Simulation summary

We ran DFT (r2SCAN) on bismuth ruthenium oxide (Bi4Ru2O11) [P-1, No. 2] and found that its m* of holes at 4° from the normal to (001) is 1.7 m_0, its effective hole mass along a direction 9° from the a axis is 5.3 m_0 and its effective mass of holes at 8° to the b-axis is 6.7 m_0.

When RbK2Au3As2 [R-3m] is calculated with r2SCAN+rVV10, the m_h* (ab plane) is 0.40 m_0 and the m_h* (∥ c) is 2.1 m_0.

When C13H13N5S [P-1, No. 2] is calculated with r2SCAN+rVV10, the m_h* at 7° from [1−10] is 6.9 m_0 and the m* of holes at 9° from the normal to (001) is 20 m_0.

When NaCdVO4 [Cmcm] is calculated with DFT (r2SCAN), the effective mass of holes in the a direction is 1.6 m_0, the m_h* (∥ c) is 2.0 m_0 and the hole effective mass along b is 2.0 m_0.

We ran DFT (r2SCAN) on 9R-ZnS [R3m, No. 160] and found that its m_h* (ab plane) is 0.92 m_0 and its m_h* (∥ c) is 1.4 m_0. As measured, ZnS (hexagonal) has a hole mass of 1.4 m_e (along c, heavy hole). As measured, ZnS (α, P63mc) has a hole mass of 0.5 m_e (in the basal plane).

When Sm4Mo4O11 [Pbam] is calculated with r2SCAN+U, the m_h* (∥ c) is 18 m_0 and the hole effective mass along b is 30 m_0.

When Ba4ZrTi3O12 [I4mm] is calculated with DFT (r2SCAN), the m_h* (ab plane) is 1.2 m_0.

When yttrium nickel palladium oxide (Y2NiPdO6) [C2/m, No. 12] is calculated with r2SCAN+U, the hole effective mass along b is 1.7 m_0, the m* of holes at 14° from the normal to (001) is 2.4 m_0 and the effective hole mass along a direction 14° from the a axis is 4.3 m_0.

When AmAlTeO6 [P-31c, No. 163] is calculated with DFT (r2SCAN), the m_h* (ab plane) is 9.7 m_0 and the m_h* (∥ c) is 5.3 m_0.

We ran DFT (r2SCAN) on Ca2Pb3As3O12Cl [P6_3/m, No. 176] and found that its m_h* (ab plane) is 6.6 m_0 and its m_h* (∥ c) is 0.84 m_0.

When lead cobalt neptunium oxide (Pb2CoNpO8) [Cmmm, No. 65] is calculated with DFT (r2SCAN), the m_h* (∥ c) is 8.6 m_0, the effective mass of holes in the a direction is 26 m_0 and the hole effective mass along b is 27 m_0.

We ran DFT (r2SCAN) on holmium silver selenide (HoAgSe2) [P2_12_12_1, No. 19] and found that its hole effective mass along b is 0.46 m_0, its m_h* (∥ c) is 0.60 m_0 and its effective mass of holes in the a direction is 0.87 m_0.

When In11Sb3O24 [P1, No. 1] is calculated with DFT (r2SCAN), the effective mass of holes in the a direction is 3.8 m_0 and the effective mass of holes at 22° to the b-axis is 25 m_0.

When ThSF2 [Pmmn, No. 59] is calculated with DFT (r2SCAN), the hole effective mass along b is 0.36 m_0, the effective mass of holes in the a direction is 0.84 m_0 and the m_h* (∥ c) is 2.6 m_0.

When strontium magnesium bismuth antimonide (Sr2MgBiSb) [Cmc2_1, No. 36] is calculated with r2SCAN+rVV10, the m_h* (∥ c) is 0.27 m_0, the hole effective mass along b is 0.73 m_0 and the effective mass of holes in the a direction is 1.1 m_0.

When Cu3ScTe3 [R-3] is calculated with DFT (r2SCAN), the m_h* (ab plane) is 0.31 m_0 and the m_h* (∥ c) is 0.65 m_0.

When cesium lead fluoride (Cs4Pb3F10) [I4/mmm, No. 139] is calculated with DFT (r2SCAN), the m_h* (ab plane) is 0.40 m_0.

When cesium thallium indium bromide (CsTl2In3Br6) [C2/m, No. 12] is calculated with r2SCAN+rVV10, the m_h* at 25° from [101] is 0.48 m_0, the m_h* at 12° from [10−1] is 1.2 m_0 and the hole effective mass along b is 1.2 m_0.

When Pb4Sn2Sb2O13 [Imm2] is calculated with DFT (r2SCAN), the effective mass of holes in the a direction is 2.4 m_0, the m_h* (∥ c) is 4.7 m_0 and the hole effective mass along b is 6.4 m_0.

When NaFeSe2O6 [Pnma, No. 62] is calculated with r2SCAN+U, the effective mass of holes in the a direction is 2.1 m_0, the hole effective mass along b is 7.9 m_0 and the m_h* (∥ c) is 13 m_0.

When barium bismuth selenide (BaBiSe3) [P2_12_12_1, No. 19] is calculated with r2SCAN+rVV10, the m_h* (∥ c) is 0.74 m_0, the effective mass of holes in the a direction is 0.85 m_0 and the hole effective mass along b is 1.7 m_0.

When rubidium lithium vanadium selenide (RbLi2VSe4) [I-42m, No. 121] is calculated with r2SCAN+rVV10, the m_h* (ab plane) is 1.7 m_0 and the m_h* (∥ c) is 1.1 m_0.

When C3H5Cl3MnN2 [C2/c, No. 15] is calculated with r2SCAN+rVV10, the hole effective mass along b is 4.0 m_0 and the effective mass of holes in the a direction is 16 m_0.

When NbRbOCl4 [C2, No. 5] is calculated with r2SCAN+rVV10, the effective hole mass along a direction 3° from the a axis is 1.8 m_0, the m* of holes at 3° from the normal to (001) is 8.5 m_0 and the hole effective mass along b is 9.0 m_0.